First-principles data

C₁₅H₁₆AlN₃O [P1̄] by r²SCAN+rVV10 -> effective mass of electrons 4.20 m0
C18H18O5 [C2] by r²SCAN+rVV10 -> effective mass of electrons 7.90 m0
Li₂CuPtO₄ [P2/m] by r2SCAN meta-GGA -> effective mass of electrons 7.80 m0
BaPtPuO6 [P-31c] by r2SCAN meta-GGA -> effective mass of electrons 27.00 m0
C₁₄H₁₄ClN₃O [P1̄] by r²SCAN+rVV10 -> effective mass of electrons 12.00 m0
K₂ZnPb [Cmcm] by r2SCAN meta-GGA -> effective mass of electrons 0.65 m0
AgAs₃S₅ [C2/m] by r2SCAN meta-GGA -> effective mass of electrons 0.26 m0
Ca₃Sm₂PuN₆ [C2/m] by r2SCAN meta-GGA -> effective mass of electrons 6.40 m0
CsBeBr₃ [C2/m] by r²SCAN+rVV10 -> effective mass of electrons 0.35 m0
low-temperature argyrodite Li₆AsS₅I by r2SCAN meta-GGA -> effective mass of electrons 0.35 m0
V₄O₇F₅ [P1] by r²SCAN+U -> effective mass of electrons 1.80 m0
KCaVO₄ [Cmcm] by r2SCAN meta-GGA -> effective mass of electrons 2.00 m0
TlCuAsO4 [C2/c] by r2SCAN meta-GGA -> effective mass of electrons 7.50 m0
BaLaAlSe₄ [P2₁/m] by r²SCAN+rVV10 -> effective mass of electrons 0.64 m0
C₃H₁₃CaO₁₁P [P2₁] by r²SCAN+rVV10 -> effective mass of electrons 2.00 m0
Tl₃Mn₂SnF₉ [P3̄m1] by r²SCAN+U -> effective mass of electrons 0.91 m0